W2Mo2Te5SSe2 in Cm by r2SCAN+rVV10 -> hole mass (harmonic mean over directions) 1.315 m_e
ordered Hg0.25Cd0.75S0.5Se0.5 in P3m1, trigonal by PBE+D4 -> volume 27 Å³ per atom
InAlO3 in I4/mcm, tetragonal by HSEsol -> computed smallest direct gap 2.100 eV
PtSnTa2Se8 in P3m1 by PBE -> density of states within about 0.4 eV of the Fermi level 0.330 states/eV per atom
H2MnO2, two-dimensional crystal, both in-plane lattice constants changed by +1% by r²SCAN -> electron affinity 1.3 eV
MnFePd6 in P4/mmm by PBEsol -> density of states within about 0.2 eV of the Fermi level 0.708 states/eV per atom, spin polarisation near the Fermi level -17.16 %, largest spin moment on one atom 3.803 μB
TiO2 in Pnma, orthorhombic, under biaxial strain of -1.5% in the (001) plane by GFN1-xTB (tight binding) (remark: doubtful: it relaxed to a cell whose proportions differ from the given one's by over 8%) -> energy relative to the unstrained cell 1.047 meV/atom, mean in-plane stress, positive in tension -0.678 GPa
ZrTi2PdSi4 in Pm, monoclinic by PET-OMat-S (machine-learned potential) -> formation energy -0.6 eV per atom
Nb2O5 in I4/mmm, tetragonal by HSE06@PBE -> computed band gap 2.9 eV [expt.: Nb2O5 (amorphous): band gap 3.4 eV]
Ta2Nb5C7 in C2/m, monoclinic, fixed Ta2Nb5N7 cell by PBE -> density of states within about 0.4 eV of the Fermi level 0.336 states/eV per atom
Cd3Se2Te in Cmc21, +1% biaxial strain in the (010) plane by PBEsol+D3 -> computed band gap 0.2 eV
ordered W0.5Mo0.5S2, two-dimensional crystal, +0.75% in-plane uniaxial strain perpendicular to the shortest lattice vector by PET-MAD-S 1.6 (machine-learned potential) -> energy relative to the unstrained cell 0.673 meV/atom, uniaxial stress, positive in tension 0.968 N/m